Crystal, Symmetry, Functional, Result
La(OH)Se, No. 11, r²SCAN, average Bader volume of La 20.8 Å3; average Bader volume of O 16.2 Å3; average Bader volume of H 3.0 Å3; average Bader volume of Se 39.1 Å3
Ca₃Sb₄, No. 63, r²SCAN+rVV10, Sb 5s orbital occupancy per atom 1.8; EF-referenced center of mass of the occupied Sb 5s partial DOS -9.26 eV; Sb 5p orbital occupancy per atom 4.1; EF-referenced center of mass of the occupied Sb 5p partial DOS -2.58 eV
Mn4Se5S, C2/m, r²SCAN, ΔHf -0.76 eV per atom
Cs3RuBr7, P4/mbm, r²SCAN+rVV10, Cs 5p orbital occupancy per atom 6.0; centroid of the occupied Cs 5p PDOS (E_VBM = 0) -7.17 eV; Ru 4d orbital occupancy per atom 6.5; centroid of the occupied Ru 4d PDOS (E_VBM = 0) -3.15 eV; Br 4p orbital occupancy per atom 5.5; centroid of the occupied Br 4p PDOS (E_VBM = 0) -1.88 eV
SbSe₂, No. 12, r²SCAN+rVV10 shifted to the HSE06 gap, calculated optical absorption onset relative to Eg 0.11 eV; direct absorption edge (α = 10 μm⁻¹) 1.79 eV; α_dir(589 nm) 25 per μm; ideal solar cell efficiency for a 0.5 μm thick absorber with direct absorption only 28.9 %
SrCu, P63/mmc, r²SCAN+rVV10, ρ × λ (worst axis) 21.1 ×10⁻¹⁶ Ω m²
Rb₃LaTe₂O₉, No. 194, r²SCAN, Te 5s orbital occupancy per atom 0.7; centroid of the occupied Te 5s PDOS (E_VBM = 0) -9.02 eV; Te 5p orbital occupancy per atom 1.3; centroid of the occupied Te 5p PDOS (E_VBM = 0) -4.83 eV; O 2p orbital occupancy per atom 5.0; centroid of the occupied O 2p PDOS (E_VBM = 0) -1.94 eV
MgInGa₄, No. 71, r²SCAN, Im ε_inter at ħω = 3 eV 14; Im ε_inter at ħω = 5 eV 2.3
SrPtAg, No. 14, r²SCAN, "ħω_p (intraband, unscreened) 2.83 eV; minimum Drude plasma frequency over polarization directions 2.45 eV; lowest plasmon energy 7.61 eV; solar absorptance αs (opaque) 50 %; luminous transmittance of a 10 nm thick film 38 %; hyperbolic window width 0.00 eV"
Na₂Cu(OH)₄, No. 33, r²SCAN, valence band effective density of states Nv at 300 K 1.2e+20 cm⁻³; energy separation to the next valence band of the same spin 0.00 eV; energy offset to the valence-band maximum of the other spin channel 0.70 eV
CeHIBr, P-3m1, r²SCAN+rVV10, electron effective mass in the ab plane 38 m₀
Ti₆Ga₂C, No. 123, r²SCAN, slope of ln(magnetic moment) vs. ln(volume) 2.21; bulk modulus of elasticity 136 GPa
Sr₆AsN₂Cl₃, No. 12, r²SCAN+rVV10, hole effective mass mh* at 9° from [100] 4.5 m₀; effective hole mass parallel to b 4.9 m₀; hole effective mass at 9° from the normal to the ab plane 26 m₀
Mg₂Cu₃Ge, No. 166, r²SCAN, reflectance at 450 nm 65 %; reflectance at 550 nm 70 %; reflectance at 633 nm 75 %; reflectance at 650 nm 75 %
Y₂Te₂Se, No. 72, r²SCAN+rVV10, volume 30.5 Å^3/atom
C7H12O10PbS, P-1, r²SCAN+rVV10, distance to the convex hull 105 meV per atom; cohesive energy of the solid 4.60 eV per atom; density 2.79 g cm⁻³; formation energy per atom including spin-orbit coupling -0.821 eV per atom